DFT results

| compound | space group | case | theory | remark | result |
|---|---|---|---|---|---|
| tetragonal Co5 Mn3 Ni2(110) slab | P4/mmm | 6.9 Å film | HSE06 | not the ground state; doubtful | vacuum work function 4.15 eV |
| orthorhombic Ga1 N5 Sc4 | Immm | - | PBEsol | without LO-TO splitting | highest Γ-point phonon frequency 658 cm^-1 |
| rhombohedral N4 Sc3 Zr2(10$\bar{1}$1) slab | R$\bar{3}$m | 11.0 Å film | PBEsol | - | calculated VBM–CBM gap 0.00 eV |
| monoclinic S1 Te3 Zn4 | Cm | - | GW (G0W0@PBE) | - | strong-absorption edge at α = 10 × 10⁴ cm⁻¹ 3.284 eV; reflectivity at 589 nm 24.87 %; real part of the complex refractive index at 589 nm 2.983; imaginary refractive index (589 nm) 0.129; real part of the complex refractive index at 193 nm 1.780; imaginary refractive index (193 nm) 2.658 |
| tetragonal Au1 S2 Tl1(100) slab | P4/mbm | 7.4 Å film | r²SCAN+SOC | - | IP 5.48 eV |
| AuCuTeSe3 | P21/m | - | r2SCAN | - | unit-cell parameter a 4.753 angstrom; b-axis length 7.524 angstrom; unit-cell parameter c 8.284 angstrom |
| YSc2InN | P4/mmm | neutral H interstitial, 30-atom cell, from the pure elements | PET-OMat-S (machine-learned potential) | - | formation energy 0.03 eV |
| ScGe3 | P63/mmc | - | WC | doubtful: it includes the strain energy of another functional's geometry | formation energy -0.35 eV atom⁻¹ |
| low-cristobalite AlPO$_4$(110) slab | C222$_1$ | 5.1 Å film | PBEsol | - | electron affinity χ 2.73 eV |
| tetragonal Cu1 Pd1 V3 | I4mm | neutral point defect $\mathrm{Va_{Cu}}$, 25-atom cell, from the pure elements | r2SCAN | - | formation energy 1.24 eV |
| rhombohedral Mn1 O8 Pt3 | R$\bar{3}$m | - | GAM | not the ground state | maximum local spin moment 3.201 Bohr magnetons |
| beta-Al$_2$TiO$_5$ | Cmcm | point defect $\mathrm{Sc_{Ti}}$, 1 in 6 | MS0 | doubtful: it includes the strain energy of another functional's geometry | energy of substitution 2.11 eV |
| rhombohedral O6 S2 Sr1 | R3 | - | rVV10 | - | lowest optical phonon frequency at Γ (imaginary shown as negative) 77.76 cm^-1 |
| tetragonal Fe2 Mn1 Ni3 | P4/nmm | - | MEAM (force field) | - | V/N 11.6 Å3/atom |
| RbTlZn2Sb2 | P-3m1 | (11-20) surface, 4.5 Å film | LDA | - | IP 4.10 eV |
| AgSn2Sb3 | Cc | Ga substituting for Sn (site 2 of 2), 1 in 12 | HSE06 | - | DOS within ~0.4 eV of E$_F$ 0.169 states/eV per atom |